ScIn2YN4 [C2/m]
functional: r2SCAN
volume: 13 Å³ per atom